Calculated properties

Crystal & Symmetry & System & Method & Remark & Result \\
\hline
InGaSSe & P-3m1 & under biaxial strain of +2.4% in the (0001) plane & PBE+D3(BJ) & - & energy relative to the unstrained cell 7.792 meV/atom; mean in-plane stress, positive in tension 2.042 GPa \\
YSc4N5 & Immm & +4.5% shear strain between [100] and [010] & DFT-PBEsol & - & energy relative to the unstrained cell 11.55 meV/atom; shear stress 6.960 GPa \\
AgCd2CCl & P4/mmm & applied [100]–[001] shear of +2.25% & MACE-MPA-0 (machine-learned potential) & - & energy relative to the unstrained cell 0.432 meV/atom; shear stress 0.316 GPa \\
CaBe2As2 & P-3m1 & +2% uniaxial strain along [0001] & PET-OMAD-S+D3(BJ) (machine-learned potential) & - & energy relative to the unstrained cell 2.725 meV/atom; uniaxial stress, positive in tension 2.683 GPa \\
zinc-blende GaN & - & +1.5% uniaxial strain parallel to [001] & MACE-MPA-0 (machine-learned potential) & - & energy relative to the unstrained cell 1.186 meV/atom; uniaxial stress, positive in tension 2.242 GPa \\
BiSb3Se6 & R3m & applied [1-100]–[0001] shear of +2.25% & PBE+D3 & - & energy relative to the unstrained cell 0.956 meV/atom; shear stress 0.503 GPa \\
TaRuRhCo & Pmmm & +3% uniaxial strain parallel to [010] & PET-OMat-S (machine-learned potential) & - & energy relative to the unstrained cell 7.010 meV/atom; uniaxial stress, positive in tension 5.295 GPa \\
Pb5S2Se3 & R-3m & +0.5% uniaxial strain parallel to [11-20] & DFT (LDA) & - & energy relative to the unstrained cell 0.136 meV/atom; uniaxial stress, positive in tension 0.336 GPa \\
rock-salt SrO & Fm-3m & +2% uniaxial strain parallel to [001] & CHGNet 0.3.0 (machine-learned potential) & - & energy relative to the unstrained cell 2.033 meV/atom; uniaxial stress, positive in tension 1.966 GPa \\
In2Ga4As5Sb & P3m1 & -1% uniaxial strain parallel to [11-20] & PET-OMat-S (machine-learned potential) & - & energy relative to the unstrained cell 0.633 meV/atom; uniaxial stress, positive in tension -0.735 GPa \\
Ti7Cu3Al4 & P4mm & -3% biaxial strain parallel to (001), zero out-of-plane strain & EAM (force field) & - & energy relative to the unstrained cell 19.76 meV/atom; mean in-plane stress, positive in tension -7.184 GPa \\
Ga3NAs2 & P3m1 & -0.5% uniaxial strain parallel to [0001] & MACE-MPA-0 (machine-learned potential) & - & energy relative to the unstrained cell 0.179 meV/atom; uniaxial stress, positive in tension -0.596 GPa \\
Mg2SnGeN4 & Pc & under biaxial strain of +2% in the (001) plane & PET-OMat-S (machine-learned potential) & - & energy relative to the unstrained cell 7.888 meV/atom; mean in-plane stress, positive in tension 4.756 GPa \\
ScCu2InO4 & C2/m & +0.75% uniaxial strain parallel to [001] & DFT-r2SCAN & - & energy relative to the unstrained cell 0.278 meV/atom; uniaxial stress, positive in tension 1.103 GPa \\
In3Ga2Al3N8 & P3m1 & -1.2% uniaxial strain along [11-20] & SevenNet-0 (machine-learned potential) & - & energy relative to the unstrained cell 1.198 meV/atom; uniaxial stress, positive in tension -2.497 GPa \\
Pd4Se & P-421c & +1% biaxial strain in the (001) plane, other dimensions held & PET-OMAD-S (machine-learned potential) & - & energy relative to the unstrained cell 3.080 meV/atom; mean in-plane stress, positive in tension 3.119 GPa \\
Ga4P3As & Amm2 & +2.25% uniaxial strain parallel to [100] & DFT-PBEsol & - & energy relative to the unstrained cell 4.121 meV/atom; uniaxial stress, positive in tension 2.801 GPa \\
tetradymite-type Sb2SeTe2 & - & +1.6% biaxial strain parallel to (0001), zero out-of-plane strain & r2SCAN+D3(BJ) & - & energy relative to the unstrained cell 4.768 meV/atom; mean in-plane stress, positive in tension 1.565 GPa \\
Ag3CuI4 & P-43m & +2.4% biaxial strain parallel to (110), zero out-of-plane strain & DFT-r2SCAN & doubtful: it includes the strain energy of another functional's geometry & energy relative to the unstrained cell 14.64 meV/atom \\
Ba3HfSn2O9 & P4/mmm & under biaxial strain of -2% in the (001) plane & DFT-PBE & - & energy relative to the unstrained cell 12.30 meV/atom; mean in-plane stress, positive in tension -6.757 GPa \\
Ge5Si3 & Cm & [010] axis strained by -3%, remaining dimensions unchanged & AM05 & - & energy relative to the unstrained cell 10.09 meV/atom; uniaxial stress, positive in tension -4.968 GPa \\
vacancy-ordered double perovskite Rb2SnBr6 & Fm-3m & under biaxial strain of +3% in the (110) plane & DFT-PBEsol & - & energy relative to the unstrained cell 3.984 meV/atom; mean in-plane stress, positive in tension 0.627 GPa \\
Cd2SeTe & Pmn21 & applied [001]–[100] shear of +4.5% & PET-OMat-S (machine-learned potential) & - & energy relative to the unstrained cell 2.366 meV/atom; shear stress 0.517 GPa \\
rhombohedral graphite (C) & R-3m & +1.5% biaxial strain in the (0001) plane & r2SCAN+rVV10 & - & energy relative to the unstrained cell 14.85 meV/atom; mean in-plane stress, positive in tension 17.88 GPa \\
kesterite-type Cu2ZnSnSe4 & - & +2% biaxial strain parallel to (001), zero out-of-plane strain & PET-OMat-S+D3(BJ) (machine-learned potential) & - & energy relative to the unstrained cell 7.414 meV/atom; mean in-plane stress, positive in tension 2.477 GPa \\
In3Ga3S2Se4 & Cm & [100] axis strained by -3%, remaining dimensions unchanged & SevenNet-0+D3(BJ) (machine-learned potential) & - & energy relative to the unstrained cell 3.324 meV/atom; uniaxial stress, positive in tension -1.397 GPa \\
LiMnAsO4 & I-4 & +1.6% uniaxial strain along [001], other dimensions held & PET-OMat-S (machine-learned potential) & - & energy relative to the unstrained cell 0.644 meV/atom; uniaxial stress, positive in tension 0.913 GPa \\
SnSi4C5 & I-4m2 & under biaxial strain of -1.5% in the (100) plane & PET-MAD-S 1.6 (machine-learned potential) & - & energy relative to the unstrained cell 7.987 meV/atom; mean in-plane stress, positive in tension -7.651 GPa \\
zinc-blende BP & F-43m & -4.5% biaxial strain in the (111) plane, other dimensions held & PET-OMAD-S (machine-learned potential) & - & energy relative to the unstrained cell 68.09 meV/atom; mean in-plane stress, positive in tension -23.10 GPa \\
Hf2TiC3 & P-3m1 & under biaxial strain of -0.75% in the (0001) plane & PET-OMAD-S (machine-learned potential) & - & energy relative to the unstrained cell 2.014 meV/atom; mean in-plane stress, positive in tension -3.765 GPa \\
Al5P3As2 & R3m & +3% biaxial strain in the (0001) plane & PET-MAD-S 1.6 (machine-learned potential) & - & energy relative to the unstrained cell 19.58 meV/atom; mean in-plane stress, positive in tension 4.649 GPa \\
Fe14CoNi & Cmmm & under biaxial strain of -0.5% in the (001) plane & EAM (force field) & - & energy relative to the unstrained cell 0.618 meV/atom; mean in-plane stress, positive in tension -1.713 GPa \\